DFT results

Compound & Case & Method & Remark & Result \\
\hline
Si/Ti-terminated TiSi(210) with one Si atom 5.0 Å below the surface replaced by Zn & axes b < c < a & rev-vdW-DF2 & this method missed its lab check on pure metals & Zn-for-Si substitution energy vs. solid zinc and silicon 1.18 eV \\
Zr in place of one Mo atom 0.1 Å below the Mo/Si-terminated tetragonal MoSi2(110) surface & - & rev-vdW-DF2 & this method missed its lab check on pure metals & Zr-for-Mo substitution energy vs. solid zirconium and molybdenum -0.65 eV; solute segregation energy (zero at the corresponding site 4.6 Å deep, negative where this site is more stable) -1.55 eV \\